DFT results

rhodium aluminide (RhAl) in Pm-3m, chlorine at an interstitial site, Cl incorporated from HCl with loss of H2, at its preferred site coordinated to 2 Al and 4 Rh by RPBE on rescaled r2SCAN geometries (remark: not checked against measurements; the small cell strains the interstitial, raising its energy) → energy of solution ΔE_sol (ZPE not included) 7.73 eV, energy of solution corrected for zero-point vibrations using r2SCAN frequencies 7.76 eV
(212) twin grain boundary in monoclinic HfO2 by HSE06 (remark: from thin grains and few k-points, so it can be tenths of an eV off; the two grains' band edges are offset, which narrows the gap) → calculated E_gap 5.26 eV, E_HOMO − E_VBM,bulk -0.07 eV, lowest unoccupied level with respect to the bulk conduction band bottom 0.06 eV
bare W(110), reaction Hf(OtBu)4 → C16H35HfO4* + H* (by C-H scission; Hf(OtBu)4 = tetrakis(tert-butoxo)hafnium) at a full inhibitor layer of (dimethylamino)trimethylsilane (bound by SiMe3(NMe2) → SiC5H14N* + ½ H2; 2.0 per nm²), 1.48 nm² cell by optB88-vdW//r2SCAN+rVV10 (remark: not checked against measurements) → saddle-point energy relative to the isolated reactants 0.92 eV, activation barrier from the adsorbed state 2.00 eV, transition-state energy difference between the inhibited and uninhibited surfaces (inhibited − uninhibited, each at its best site) 3.27 eV, E(adsorbed products) − E(separated reactants) -0.25 eV
clean (10-10) facet of Ru, reaction SiMe3(NMe2) → SiMe3* + NMe2* (SiMe3(NMe2) = (dimethylamino)trimethylsilane), lateral cell area 0.92 nm², under 10 Pa of gas by transition-state theory on r2SCAN+rVV10 (remark: this method missed its lab check on sticking probabilities; r2SCAN+rVV10's magnetism here may be an artefact; with estimated vibrations) → log10 of the frequency factor for reaction of the adsorbed molecule in s⁻¹ at 250 °C 12.7, log10 of the rate constant from the adsorbed state in s⁻¹ at 250 °C 2.5
copper (Cu) in Fm-3m, complex of two sulfur atoms replacing two copper atoms, 3.58 Å pair in a 108-site cell, parent sites 3.57 Å apart, 4 host atoms common to both first shells by r2SCAN → change in relaxation volume upon pair formation -0.1 Å³, maximum displacement d_max of the host atoms 0.08 Å, S Bader charge -0.77 e, closest S-Cu contact 2.56 Å, displacement of S from the ideal lattice site 0.00 Å
aqueous-phase conversion of [MoOF(OH)3]⁻ to [MoOF2(OH)2]⁻ by HF with release of H2O by r2SCAN-D4/SMD//B3LYP-D4 with 12 explicit outer waters (remark: not checked against measurements, and ωB97M-V/SMD's mean absolute error on binding constants is 1.8 log units) → log_10 K (25 °C) 3.6
product complex of the gas-phase reaction CH3C(O)OH + Si(OH)3(Si(OH)3) → SiH(OH)3 + Si(OH)3(OC(O)(CH3)), singlet; second reactant: a molecular model of an oxygen vacancy, which is an Si-Si bond; surface modeled: silica by PW6B95-D3(BJ)//ωB97X-D3(BJ) (remark: not checked against measurements) → enthalpy at 298 K with respect to the infinitely separated reactants -171.9 kJ mol⁻¹
InGaZnO4 in P2/m, Al on Zn's site next to interstitial O, Ga and Zn ordered in rows, charge -1, C1 symmetry, further mode above the host's phonon bands: the only one, largest on an O with 2 Ga and 1 Zn as neighbours by r2SCAN (remark: further local modes may be missing) → harmonic frequency 788 cm-1
aqueous cleavage of the Si-Si bond of SiH2(OH)-SiH2PH2 (a cluster model of phosphorus-doped silicon) by OH⁻, microsolvated by 3 extra waters, 1 mol/L etchant, associative route by ωB97M-V/SMD//B3LYP-D4 (remark: this method missed its lab check) → maximum Gibbs energy rise from the reactants or any minimum to a later transition state at 25 °C 52.3 kJ mol⁻¹, common logarithm of the transition-state theory (TST) rate per bond per second in 1 molar etchant at 25 °C 3.6, common logarithm of the per-bond second-order rate constant k2 in L mol⁻¹ s⁻¹ (Eyring theory, 25 °C, infinite dilution) 6.0
polar orthorhombic (Pca21) ZrO2 with Gd on 12.5% of the cation sites, Ti on 6.25% of the cation sites and compensating vacancies on 3.12% of the O sites, stress-free, one quasi-random Zr26Gd4Ti2O62 cell, uniform polarization reversal with oxygen crossing the cation planes, through Pbcm by r2SCAN (remark: not checked against measurements; the polar phase is strongly distorted) → energy barrier to polarisation reversal, ΔEb 134.1 meV per formula unit, energy difference between the reversed and initial states at fixed dopant positions 42.1 meV per formula unit, c-axis spontaneous polarization, half the polarization change on switching 70.2 μC/cm2
reaction AsH2(NH2)(g) + e⁻ → AsH2⁺(g) + NH2(g) + 2e⁻ by r2SCAN-D4//ωB97X-D3(BJ) (remark: not checked against measurements) → thermochemical onset at 0 K 12.17 eV
metathesis reaction GeH4 + AlCl3 → GeH3Cl + AlHCl2 in the gas phase by CCSD(T)//ωB97X-D3(BJ) (remark: not checked against measurements) → reaction enthalpy ΔHr (298 K) 83.6 kJ mol⁻¹
amorphous-phase Ru80O20, prepared by the melt-quenching technique by PBEsol (remark: a learned potential made the glass) → min. O–O NN distance 2.39 Å, minimum O–Ru pair distance r_min 1.88 Å, min. Ru–Ru NN distance 2.37 Å
4H-SiC in P63mc, interstitial Zn, 4H polytype, charge +2, no free-carrier scattering, 1e20 defects/cm³, averaged over directions by r2SCAN + T-matrix and Boltzmann transport (remark: this method missed its lab check on dopants that give free carriers; the defect's scattering is probably a little low) → κ_lat(200 K) 287 W/mK, κ_lat(400 K) 128 W/mK, κ_lat(600 K) 87.9 W/mK
beta-trisilicon tetranitride, silicon-site germanium next to a silicon vacancy, charge -1, spin 1/2, about C1 symmetry, nucleus: Si with 4 N at 1.69 to 1.74 Å, 1.69 Å from the atom with the most spin by PBEsol on HSE06 geometries → spin density integrated over the atom's Voronoi cell 0.011 electrons
a Si dangling bond (backed by one Ge, one O and one Si) near the interface of HfO2/SiO2 on Si0.75Ge0.25(001) strained to Si, 0.6 Å into the Si0.75Ge0.25 from interface 1, the upper (001) face of Si0.75Ge0.25 against SiO2, total charge +1, reaction: Si-H + H in a bond of the channel → bare Si + H2 by r2SCAN (remark: one path at one site in one model; the same calculation in HSE06 missed its lab check) → forward activation energy 0.83 eV, reverse barrier 0.75 eV, reaction energy 0.07 eV